* LiFePO4 (Cmcm), neutral Fe vacancy, 28-atom cell: PBEsol computed largest energy gap near the Fermi level 0.354 eV, computed energy gap between occupied and unoccupied states 0.000 eV